DFT results

When Cs3Ag2I [P4/mmm] is calculated with rev-vdW-DF2, the G_Hill is 7.19 GPa, the aggregate Young's modulus Y (VRH) is 17.49 GPa, the stiffness matrix element C11 is 19.84 GPa, the stiffness matrix element C12 is 5.80 GPa and the stiffness matrix element C13 is 5.65 GPa. In experiments on TiNi2Al (phase not stated), the Young's modulus is 262.3 GPa (reaction phase in brazed joint, nanoindentation). When TiNi2Al [P63/mmc] is calculated with SevenNet-0 (machine-learned potential), the G_Hill is 37.54 GPa, the aggregate Young's modulus Y (VRH) is 104.8 GPa, the stiffness matrix element C11 is 242.8 GPa, the stiffness matrix element C12 is 142.1 GPa, the stiffness matrix element C13 is 130.0 GPa and the stiffness matrix element C33 is 219.4 GPa. When ordered Ta₀.₇₅Nb₀.₂₅Pd [I4/mmm] is calculated with SevenNet-0 (machine-learned potential), the G_Hill is 21.54 GPa, the aggregate Young's modulus Y (VRH) is 62.37 GPa, the frequency of the highest optical mode at Γ in the computed cell is 174.1 cm-1, the ΔE_mix vs. P4/mmm NbPd and P4/mmm TaPd is -5.541 meV/atom and the isotropic Poisson ratio (VRH) is 0.448. When TiSnPtS₆ [R3] is calculated with SevenNet-0+D3(BJ) (machine-learned potential) (remark: doubtful: it relaxed to a cell whose proportions differ from the given one's by over 8%), the G_Hill is 13.09 GPa, the aggregate Young's modulus Y (VRH) is 35.68 GPa, the stiffness matrix element C11 is 103.4 GPa, the stiffness matrix element C12 is 42.99 GPa, the stiffness matrix element C13 is 25.40 GPa and the stiffness matrix element C33 is 43.09 GPa. When Y₂ScNiCu₂Al₃ [Amm2] is calculated with SevenNet-l3i5 (machine-learned potential), the G_Hill is 27.68 GPa, the aggregate Young's modulus Y (VRH) is 74.97 GPa, the isotropic Poisson ratio (VRH) is 0.354, the polycrystalline longitudinal sound velocity is 4.945 km s⁻¹, the transverse sound velocity vt of the polycrystalline aggregate is 2.351 km s⁻¹ and the θD from the mean sound velocity is 300.3 K. We ran PET-OMAD-S (machine-learned potential) on Hf₃TiCN₃ [Pm-3m] and found that its G_Hill is 164.9 GPa, its aggregate Young's modulus Y (VRH) is 404.6 GPa, its stiffness matrix element C11 is 553.3 GPa, its stiffness matrix element C12 is 93.66 GPa, its stiffness matrix element C44 is 131.7 GPa and its isotropic Poisson ratio (VRH) is 0.227. When Ca4ZnCuO6 [C2/m] is calculated with GGA-PBEsol, the G_Hill is 61.45 GPa, the aggregate Young's modulus Y (VRH) is 157.2 GPa, the maximum site-projected spin moment is 0.505 Bohr magnetons, the isotropic Poisson ratio (VRH) is 0.279, the polycrystalline longitudinal sound velocity is 6.842 km s⁻¹ and the transverse sound velocity vt of the polycrystalline aggregate is 3.786 km s⁻¹. We ran r²SCAN+rVV10 on ZrPtS₂Te₂ [P3m1] and found that its G_Hill is 16.85 GPa, its aggregate Young's modulus Y (VRH) is 43.03 GPa, its stiffness matrix element C11 is 101.6 GPa, its stiffness matrix element C12 is 35.13 GPa, its stiffness matrix element C13 is 11.35 GPa and its stiffness matrix element C33 is 30.32 GPa.